DFT results

- LaBiO2Cl2 (P4mm): at 0 K, PBEsol maximum r_ij^S 8.39 pm/V, maximum clamped electro-optic figure of merit n³r 103.2 pm/V, maximum clamped n³r/ε (ε along the applied field) 3.71 pm/V
- Ag2HgI4 (I-4): at 0 K, r²SCAN maximum r_ij^S 14.33 pm/V, maximum clamped electro-optic figure of merit n³r 160.3 pm/V, maximum clamped n³r/ε (ε along the applied field) 18.32 pm/V